Simulation summary

Task: estimate the DFT-PBE result for ordered Si0.5Ge0.25Sn0.25 (#156).
Answer: electronic density of states near the Fermi level (within about 0.4 eV) 0.111 states/eV per atom

Q: What does DFT-PBE give for neutral Au on the Mg site (next to 3 Au and 9 Mg) in Au1 Mg5 (#155) (calculated in a cell of 24 atoms)?
A: The electronic density of states near the Fermi level (within about 0.4 eV) is 0.354 states/eV per atom.

Q: What does DFT (r2SCAN) give for Br substituting for S (next to 4 Hf and 1 Zr) in HfZrGe2S2 (P4mm) (1 in 8)?
A: The electronic density of states near the Fermi level (within about 0.4 eV) is 0.221 states/eV per atom.

Task: estimate the DFT-PBE result for Pd substituting for Ru in RuCoNiAl3 (P3m1) (16.7% Pd).
Answer: electronic density of states near the Fermi level (within about 0.4 eV) 0.481 states/eV per atom, near-E_F spin polarization 3.22 %, net magnetic moment of the simulation cell (spin only) 0.923 μ_B and largest on-site spin moment 0.128 μ_B

Task: estimate the DFT-PBE result for Al2 Hf1 Ni2 Zr1 (#189).
Answer: electronic density of states near the Fermi level (within about 0.4 eV) 0.523 states/eV per atom

Q: What does DFT (r2SCAN) give for Ge substituting for Ga (site 1 of 2) in Ga4AlBi5 (Cm) (1 in 12)?
A: The electronic density of states near the Fermi level (within about 0.4 eV) is 0.117 states/eV per atom.

Task: estimate the DFT-PBEsol result for a neutral vacant Hf site (site 2 of 2) in ordered Hf0.6Ti0.4N (#166) (calculated in a cell of 40 atoms).
Answer: electronic density of states near the Fermi level (within about 0.4 eV) 0.347 states/eV per atom

Q: What does r2SCAN+rVV10 give for C5 Hf2 Ta1 W2 (#12)?
A: The electronic density of states near the Fermi level (within about 0.4 eV) is 0.257 states/eV per atom.